## bare Si(001)-2×1, band of the rock of SiH3 bonded to Si (the lower in wavenumber of 2 such; one mode per cell) at the reacting site after the step Si2H6(g) → Si2H5* + H* (at the two atoms of one dimer (bare Si and bare C)), computational cell 2.4 nm² in area
DFT-PBEsol results
remark: not checked against measurements; the product may have lower forms; rough, from few k-points
infrared intensity (per cell, summed over both in-plane directions): 12 km/mol

## β-Si3N4(0001) with 6.0 NH2 and 6.0 NH per nm², band of the antisymmetric C-H stretch of CH3 bonded to Si (6 modes per cell) at the reacting site after the step N-H* + SiMe3Cl → N-SiMe3* + HCl, 1.5 nm² cell
rev-vdW-DF2 results
remark: not checked against measurements; the product may have lower forms
infrared intensity (per cell, field normal to the surface): 35 km/mol

## amorphous SiO2 surface with 4.1 OH groups per nm², band of the Si-O stretch of O bonded to two Si (mixed with the O-Si stretch of SiH3 bonded to O; umbrella of SiH3 bonded to O; one mode per cell) at the reacting site before the step O-H* + O-SiH3* → (O)2SiH2* + H2 (earlier: SiH3(NiPr2) binds at O-H and loses NiPr2 as HNiPr2), computational cell 1.5 nm² in area
r2SCAN+rVV10 results
remark: not checked against measurements; one small patch, and a learned potential made the glass
infrared intensity (per cell, field normal to the surface): 28 km/mol

## OH-covered monoclinic HfO2(-111) (2.3 terminal OH nm⁻², 2.3 bridging OH nm⁻²), band of the bend of OH bonded to Hf (3 modes per cell), computational cell 1.3 nm² in area
rev-vdW-DF2 results
remark: not checked against measurements
infrared intensity (per cell, field normal to the surface): 74 km/mol

## otherwise H-covered 4H-SiC(000-1) with bilayer steps, band of the umbrella of SiH3 bonded to Si (one mode per cell) at the reacting site after the step SiH4(g) → SiH3* + H* (at an atom of a step's edge and the lower terrace's nearest (bare Si and bare C); with very narrow terraces), computational cell 2.6 nm² in area
r2SCAN+rVV10 results
remark: not checked against measurements; the product may have lower forms
infrared intensity (per cell, field normal to the surface): 51 km/mol

## clean Si0.5Ge0.5(001)-2×1, band of the antisymmetric Si-Cl stretch of Cl bonded to Si (one mode per cell) at the reacting site after the step SiH2Cl2(g) → SiHCl2* + H* (at the two atoms of one dimer (bare Si and bare Si)), computational cell 2.5 nm² in area
DFT-PBEsol results
remark: not checked against measurements; the product may have lower forms; rough, from few k-points
infrared intensity (per cell, summed over both in-plane directions): 110 km/mol

## amorphous InGaZnO4 with 6.9 OH per nm², band of the bend of OH bonded to two Zn (mixed with the Ga-O stretch of OH bonded to Ga; the 3rd highest in wavenumber of 3 such; one mode per cell), 1.2 nm² cell
r2SCAN+rVV10 results
remark: not checked against measurements; one small patch, and a learned potential made the glass
infrared intensity (per cell, field normal to the surface): 24 km/mol

## NH2/H-terminated AlN(10-10) (one NH2 on each surface Al, one H on each surface N), band of the scissor of NH2 bonded to Al (3 modes per cell) at the reacting site before the step N-H* + Hf(NEtMe)4 → N-Hf(NEtMe)3* + HNEtMe, computational cell 0.9 nm² in area
DFT-PBEsol results
remark: not checked against measurements; rough, from few k-points
infrared intensity (per cell, summed over both in-plane directions): 6.1 km/mol

## clean Ru(0001), band of the symmetric Si-C stretch of CH3 bonded to Ru and Si (mixed with the skeletal bend at Ru bonded to C, 9 Ru and Si; one mode per cell) at the reacting site before the step Cl* + SiMe3* → SiMe3Cl (earlier: SiMe3Cl dissociates at its bond to Cl), computational cell 1.0 nm² in area
DFT-PBEsol results
remark: not checked against measurements
infrared intensity (per cell, field normal to the surface): 0.6 km/mol

## hydroxyl-covered (0001) face of alpha-Al2O3 with 15.3 bridged OH groups/nm², band of the O-H stretch of weakly hydrogen-bonded OH bonded to two Al (the lower in wavenumber of 2 such; one mode per cell) at the reacting site after the step O-H* + MoOCl4 → O-MoOCl3* + HCl, computational cell 1.4 nm² in area
DFT-PBEsol results
remark: not checked against measurements; the product may have lower forms
infrared intensity (per cell, field normal to the surface): 94 km/mol

## H-covered Ge(001)-2×1, with its top layer of Si, band of the bend of SiH bonded to two Ge (mixed with the bend of H bonded to two Si; the lower in wavenumber of 2 such; one mode per cell) at the reacting site after the step H* + H* → H2(g) (with both atoms from the first of two neighbouring top atoms that aren't dimerised (SiH-H and SiH-H); each site atom also has an outer H), computational cell 2.6 nm² in area
DFT-PBEsol results
remark: not checked against measurements; the product may have lower forms; rough, from few k-points
infrared intensity (per cell, summed over both in-plane directions): 160 km/mol

## In2O3(111) (bixbyite, hydroxylated, 3.4 bridging OH/nm²), band of the bend of OH bonded to three In (the higher in wavenumber of 2 such; 3 modes per cell), computational cell 1.8 nm² in area
DFT-PBEsol results
remark: not checked against measurements; rough, from few k-points
infrared intensity (per cell, summed over both in-plane directions): 320 km/mol

## clean AlAs(110), band of the rock of CH3 bonded to C (the highest in wavenumber of 3 such; one mode per cell) at the reacting site after the step AsH2C(CH3)3(g) → AsHC(CH3)3* + H* (at two bonded surface atoms (bare Al and bare As)), computational cell 1.4 nm² in area
DFT-PBEsol results
remark: not checked against measurements; the product may have lower forms
infrared intensity (per cell, field normal to the surface): 16 km/mol

## clean Si0.25Ge0.75(001)-2×1, band of the Si-Si stretch of SiH2 bonded to two Si (mixed with the Si-Si stretch of SiH3 bonded to Si; motion of the slab's own bonds; one mode per cell) at the reacting site after the step Si2H6(g) → Si2H5* + H* (at the two atoms of one dimer (bare Si and bare Si)), computational cell 2.5 nm² in area
DFT-PBEsol results
remark: not checked against measurements; the product may have lower forms
infrared intensity (per cell, field normal to the surface): 1.8 km/mol